{"formula": "Tc2Fe7", "sg": "P-3m1", "xc": "r²SCAN", "ΔEf [eV/atom]": 0.09}
{"formula": "Sc3AlC3", "sg": "Pmma", "xc": "r2SCAN+rVV10", "ΔEf [eV/atom]": -0.57}
{"formula": "monoclinic Li-Ag-Cd compound Li6Ag5Cd", "sg": "C2/m", "xc": "r²SCAN", "ΔEf [eV/atom]": -0.17}
{"formula": "tetragonal calcium gallium oxide Ca3Ga2O6", "sg": "I4/mmm", "xc": "HSE06", "ΔEf [eV/atom]": -2.50}
{"formula": "monoclinic In2GeSe4", "sg": "C2/m", "xc": "HSE06+D3", "ΔEf [eV/atom]": -0.49}
{"formula": "TaMoN", "sg": "P4/nmm", "xc": "r²SCAN", "ΔEf [eV/atom]": -0.89}
{"formula": "Sc17GaIr6O36", "sg": "P1", "xc": "r2SCANh", "ΔEf [eV/atom]": -3.00}
{"formula": "triclinic Cr7Nd8SbO24", "sg": "P-1", "xc": "r2SCAN+U", "ΔEf [eV/atom]": -3.02}
{"formula": "trigonal barium aluminum tin oxide Ba7Al16SnO32", "sg": "P3", "xc": "r2SCAN0", "ΔEf [eV/atom]": -3.29}
{"formula": "Li5SbO5", "sg": "C2/c", "xc": "r²SCAN", "ΔEf [eV/atom]": -1.98}
{"formula": "rock-salt ThC", "sg": "Fm-3m", "experiment": "formation enthalpy -125.5 kJ/mol, or -0.6504 eV/atom (cubic, 298 K)", "xc": "r²SCAN", "ΔEf [eV/atom]": -0.41}
{"formula": "orthorhombic manganese zinc nitride Mn2ZnN", "sg": "Cmcm", "xc": "r²SCAN", "ΔEf [eV/atom]": -0.39}
{"formula": "monoclinic Sc2SiO5", "sg": "C2/c", "xc": "r²SCAN", "ΔEf [eV/atom]": -3.57}
{"formula": "Sc3In2Se6", "sg": "C2/m", "xc": "r2SCAN+rVV10", "ΔEf [eV/atom]": -1.46}
{"formula": "rhombohedral terbium thorium carbide TbThC", "sg": "R3m", "xc": "r2SCAN+D4", "ΔEf [eV/atom]": -0.37}
{"formula": "Li2TeO3", "sg": "C2/c", "xc": "r2SCAN+D4", "ΔEf [eV/atom]": -1.80}
{"formula": "monoclinic sodium mercury selenide Na4HgSe3", "sg": "Cc", "xc": "r2SCAN+rVV10", "ΔEf [eV/atom]": -0.97}
{"formula": "trigonal Ga15NiSi16O48", "sg": "P31m", "xc": "r²SCAN", "ΔEf [eV/atom]": -2.42}
{"formula": "TaMo5", "sg": "Cmmm", "xc": "r²SCAN", "ΔEf [eV/atom]": -0.09}
{"formula": "triclinic neodymium manganese chromium oxide Nd8MnCr7O24", "sg": "P-1", "xc": "r2SCAN+U", "ΔEf [eV/atom]": -3.12}
{"formula": "monoclinic GeIrSe", "sg": "P2_1", "xc": "r2SCAN+rVV10", "ΔEf [eV/atom]": -0.47}
{"formula": "orthorhombic Cu-Au compound Cu5Au3", "sg": "Cmmm", "xc": "r²SCAN", "ΔEf [eV/atom]": -0.04}
{"formula": "monoclinic La-Mg-Ru compound La3Mg3Ru2", "sg": "C2/m", "xc": "r2SCAN+rVV10", "ΔEf [eV/atom]": -0.17}
{"formula": "tetragonal Zn10Pt45Sb5N", "sg": "P4/m", "case": "no spin", "xc": "r²SCAN", "ΔEf [eV/atom]": -0.27}